Calculated properties

Formula	Symmetry	Method	Formation energy [eV per atom]
Cu2 O4 Ra1 Sr1	No. 123	r2SCAN meta-GGA	-1.79
Ag6 Al9 La2	No. 191	r2SCAN meta-GGA	-0.20
In3 Pd1 Sr2	No. 8	r2SCAN meta-GGA	-0.65
Ca1 O8 Rh4	No. 166	r2SCAN meta-GGA	-1.26
Ba4 Pd2 Zn3	No. 12	r2SCAN meta-GGA	-0.37
Al2 Ca1 Ga2 Sc1	No. 164	r2SCAN meta-GGA	-0.48
SrZn11	I41/amd	r2SCAN meta-GGA	-0.21
Sc6 Se5 Zn1	No. 12	r2SCAN meta-GGA	-1.58
F2 H4 N2 Zr1	No. 12	r2SCAN+rVV10	-1.58
NaCuThSe3	Cmcm	r2SCAN+rVV10	-1.44
Co3 Li4 Mn1 O8	No. 2	r2SCAN+U	-1.79
Mg2 Nb1 Pd3 Sb3	No. 9	r2SCAN meta-GGA	-0.60